| Crystal | Space group | Theory | Result |
|---|---|---|---|
| Ba3RhIn2 intermetallic | C2/c, #15 | DFT (r2SCAN) | electrons per atom (filled shells, In 5p) 2.9; band centre from the Fermi level (filled shells, In 5p) -1.52 eV |
| La2NiCu2 intermetallic | C2/m, #12 | DFT (r2SCAN) | electrons per atom (filled shells, La 5d) 2.4; band centre from the Fermi level (filled shells, La 5d) -2.08 eV; electrons per atom (filled shells, La 4f) 0.2; band centre from the Fermi level (filled shells, La 4f) -1.80 eV; electrons per atom (filled shells, Ni 3d) 8.9; band centre from the Fermi level (filled shells, Ni 3d) -1.75 eV |
| Rb3KCu2Sb2 (rubidium potassium copper antimonide) | Pm, #6 | r2SCAN+rVV10 | electrons per atom (filled shells, Sb 5s) 1.7; band centre from the valence band top (filled shells, Sb 5s) -8.35 eV; electrons per atom (filled shells, Sb 5p) 4.6; band centre from the valence band top (filled shells, Sb 5p) -1.31 eV |
| K3CePu3Se8 (potassium cerium plutonium selenide) | R-3m, #166 | r2SCAN+rVV10 | electrons per atom (filled shells, K 3p) 6.0; band centre from the Fermi level (filled shells, K 3p) -14.03 eV; electrons per atom (filled shells, Ce 5d) 1.9; electrons per atom (filled shells, Ce 4f) 1.0; band centre from the Fermi level (filled shells, Ce 4f) -0.66 eV; electrons per atom (filled shells, Pu 6d) 2.1 |
| Mg3Ga3Al intermetallic | C2/m, #12 | DFT (r2SCAN) | electrons per atom (filled shells, Ga 4s) 1.3; band centre from the Fermi level (filled shells, Ga 4s) -6.49 eV; electrons per atom (filled shells, Ga 4p) 2.9; band centre from the Fermi level (filled shells, Ga 4p) -2.95 eV; electrons per atom (filled shells, Al 3p) 2.3; band centre from the Fermi level (filled shells, Al 3p) -4.09 eV |
| Rb3IrF6 | C2/m | DFT (r2SCAN) | electrons per atom (filled shells, Rb 4p) 6.0; band centre from the valence band top (filled shells, Rb 4p) -10.56 eV; electrons per atom (filled shells, Ir 5d) 7.0; band centre from the valence band top (filled shells, Ir 5d) -1.75 eV; electrons per atom (filled shells, F 2p) 5.7; band centre from the valence band top (filled shells, F 2p) -4.83 eV |
| TiTaW14 | Cmmm | DFT (r2SCAN) | electrons per atom (filled shells, Ti 3d) 2.9; band centre from the Fermi level (filled shells, Ti 3d) -1.76 eV; electrons per atom (filled shells, Ta 5d) 4.0; band centre from the Fermi level (filled shells, Ta 5d) -2.56 eV; electrons per atom (filled shells, W 5d) 4.9; band centre from the Fermi level (filled shells, W 5d) -2.89 eV |
| NbIr3 intermetallic | P6_3/mmc, #194 | DFT (r2SCAN) | electrons per atom (filled shells, Nb 4d) 4.2; band centre from the Fermi level (filled shells, Nb 4d) -3.45 eV; electrons per atom (filled shells, Ir 5d) 7.8; band centre from the Fermi level (filled shells, Ir 5d) -3.63 eV |
| Ba2MgAg6In intermetallic | C2/m, #12 | DFT (r2SCAN) | electrons per atom (filled shells, Ba 5p) 6.0; band centre from the Fermi level (filled shells, Ba 5p) -14.25 eV; electrons per atom (filled shells, Ag 4d) 9.9; band centre from the Fermi level (filled shells, Ag 4d) -4.92 eV; electrons per atom (filled shells, In 5s) 1.6; band centre from the Fermi level (filled shells, In 5s) -5.46 eV |
| Sc2SbSe | R-3m, #166 | DFT (r2SCAN) | electrons per atom (filled shells, Sc 3d) 1.9; band centre from the Fermi level (filled shells, Sc 3d) -2.96 eV; electrons per atom (filled shells, Sb 5s) 1.6; band centre from the Fermi level (filled shells, Sb 5s) -10.01 eV; electrons per atom (filled shells, Sb 5p) 4.0; band centre from the Fermi level (filled shells, Sb 5p) -3.05 eV |
| K2Tl3NpS6 (potassium thallium neptunium sulfide) | C2/m, #12 | r2SCAN+rVV10 | electrons per atom (filled shells, K 3p) 6.0; band centre from the valence band top (filled shells, K 3p) -12.68 eV; electrons per atom (filled shells, Tl 6s) 1.8; band centre from the valence band top (filled shells, Tl 6s) -3.69 eV; electrons per atom (filled shells, Tl 6p) 1.0; electrons per atom (filled shells, Np 6d) 3.0 |
| C7H9BrCuN | C2/c | r2SCAN+rVV10 | electrons per atom (filled shells, C 2p) 2.7; band centre from the valence band top (filled shells, C 2p) -6.23 eV; electrons per atom (filled shells, Br 4p) 5.6; band centre from the valence band top (filled shells, Br 4p) -3.69 eV |
| Pd3Cu13 intermetallic | Amm2, #38 | DFT (r2SCAN) | electrons per atom (filled shells, Pd 4d) 9.5; band centre from the Fermi level (filled shells, Pd 4d) -3.08 eV; electrons per atom (filled shells, Cu 3d) 9.8; band centre from the Fermi level (filled shells, Cu 3d) -2.73 eV |
| TlCeP2Se6 | P2_1/c, #14 | r2SCAN+rVV10 | electrons per atom (filled shells, P 3p) 3.0; electrons per atom (filled shells, Se 4p) 4.4; band centre from the valence band top (filled shells, Se 4p) -2.72 eV |
| calcium monocarbide | C2/m, #12 | r2SCAN+rVV10 | electrons per atom (filled shells, C 2p) 3.4; band centre from the Fermi level (filled shells, C 2p) -4.75 eV |
| C8H11NO7 | P-1, #2 | r2SCAN+rVV10 | electrons per atom (filled shells, C 2p) 2.4; band centre from the valence band top (filled shells, C 2p) -5.79 eV; electrons per atom (filled shells, H 1s) 0.5; band centre from the valence band top (filled shells, H 1s) -8.00 eV; electrons per atom (filled shells, O 2p) 4.7; band centre from the valence band top (filled shells, O 2p) -4.81 eV |
| K3Sc(BO3)2 | P-3m1, #164 | DFT (r2SCAN) | electrons per atom (filled shells, O 2p) 5.0; band centre from the valence band top (filled shells, O 2p) -2.75 eV |
| ZrCoRu2B (zirconium cobalt ruthenium boride) | P4/mmm, #123 | DFT (r2SCAN) | electrons per atom (filled shells, Zr 4d) 2.8; band centre from the Fermi level (filled shells, Zr 4d) -2.72 eV; electrons per atom (filled shells, Co 3d) 7.7; band centre from the Fermi level (filled shells, Co 3d) -2.43 eV; electrons per atom (filled shells, Ru 4d) 7.3; band centre from the Fermi level (filled shells, Ru 4d) -2.70 eV |
| Ca3LaSe4 (calcium lanthanum selenide) | I4/mmm, #139 | r2SCAN+rVV10 | electrons per atom (filled shells, La 5d) 2.2; electrons per atom (filled shells, La 4f) 0.2; band centre from the Fermi level (filled shells, La 4f) -3.50 eV; electrons per atom (filled shells, Se 4p) 5.1; band centre from the Fermi level (filled shells, Se 4p) -4.35 eV |
| MoNi2Ir | Pnma | DFT (r2SCAN) | electrons per atom (filled shells, Mo 4d) 5.3; band centre from the Fermi level (filled shells, Mo 4d) -3.53 eV; electrons per atom (filled shells, Ni 3d) 8.8; band centre from the Fermi level (filled shells, Ni 3d) -2.24 eV; electrons per atom (filled shells, Ir 5d) 7.9; band centre from the Fermi level (filled shells, Ir 5d) -3.76 eV |
| YRu2IrB | P4/mmm | DFT (r2SCAN) | electrons per atom (filled shells, Y 4d) 2.1; band centre from the Fermi level (filled shells, Y 4d) -2.25 eV; electrons per atom (filled shells, Ru 4d) 7.3; band centre from the Fermi level (filled shells, Ru 4d) -2.03 eV; electrons per atom (filled shells, Ir 5d) 7.9; band centre from the Fermi level (filled shells, Ir 5d) -2.83 eV |
| K3HgF7 (potassium mercury fluoride) | Cm, #8 | DFT (r2SCAN) | electrons per atom (filled shells, K 3p) 6.0; band centre from the valence band top (filled shells, K 3p) -10.22 eV; electrons per atom (filled shells, Hg 5d) 9.3; band centre from the valence band top (filled shells, Hg 5d) -5.56 eV; electrons per atom (filled shells, F 2p) 5.6; band centre from the valence band top (filled shells, F 2p) -1.86 eV |
| La6Bi2As3Te | C2/m, #12 | r2SCAN+rVV10 | electrons per atom (filled shells, La 5d) 2.0; electrons per atom (filled shells, La 4f) 0.2; band centre from the Fermi level (filled shells, La 4f) -1.86 eV; electrons per atom (filled shells, Bi 6s) 1.6; band centre from the Fermi level (filled shells, Bi 6s) -10.47 eV; electrons per atom (filled shells, Bi 6p) 3.7 |
| LaCu9Al4 intermetallic | I4/mcm, #140 | DFT (r2SCAN) | electrons per atom (filled shells, Al 3p) 2.7; band centre from the Fermi level (filled shells, Al 3p) -3.29 eV |